DFT results

gaseous SeO2Br2⁺, doublet, cation of: dibromodioxoselenium by ωB97X-D3(BJ) (remark: the ion is at best metastable) -> shortest Se-O distance (center to ligand) 1.569 Å, longest Se-O distance (center to ligand) 1.715 Å, shortest Se-Br distance (center to ligand) 2.229 Å, longest Se-Br distance (center to ligand) 2.243 Å, Br-Se-Br angle 109 degrees, smallest Br-Se-O angle 89 degrees